Simulation summary

[rev-vdW-DF2] the reaction Mo((CH3)3CN)2(N(CH3)2)2(g) + NH3(g) → Mo(s) + 5 CH3NCH2(g) + 2 CH4(g) (remark: this method missed its lab check, putting depositions too far uphill): electronic reaction energy = 5.01 eV, reaction free energy with each gas at 1 bar (200 °C) = 0.74 eV, reaction free energy with each gas at 1 bar (300 °C) = -0.04 eV, reaction free energy with each gas at 1 bar (400 °C) = -0.82 eV
[r2SCAN+rVV10//rev-vdW-DF2] reaction Ru(tmm)(CO)3(g) + H2(g) → Ru(s) + 2 C2H4(g) + 3 CO(g), tmm: trimethylenemethane (remark: this method missed its lab check, putting depositions too far uphill): electronic reaction energy = 2.90 eV, reaction free energy with each gas at 1 bar (200 °C) = 0.52 eV, reaction free energy with each gas at 1 bar (300 °C) = 0.04 eV, reaction free energy with each gas at 1 bar (400 °C) = -0.43 eV
[RPBE//rev-vdW-DF2] reaction Rh(acac)3(g) + 69/2 H2O2(g) → Rh(s) + 15 CO2(g) + 45 H2O(g), acac: acetylacetonate (remark: this method missed its lab check, putting depositions too far uphill): electronic reaction energy = -109.83 eV, reaction free energy with each gas at 1 bar (200 °C) = -126.76 eV, reaction free energy with each gas at 1 bar (300 °C) = -130.09 eV, reaction free energy with each gas at 1 bar (400 °C) = -133.33 eV
[RPBE//rev-vdW-DF2] the reaction Ir(C2H4)2Cp(g) + 5/4 (CH3)3CNH2(g) → Ir(s) + 51/8 C2H4(g) + 5/4 HCN(g) (remark: this method missed its lab check, putting depositions too far uphill): electronic reaction energy = 3.62 eV, reaction free energy with each gas at 1 bar (200 °C) = -1.10 eV, reaction free energy with each gas at 1 bar (300 °C) = -1.97 eV, reaction free energy with each gas at 1 bar (400 °C) = -2.84 eV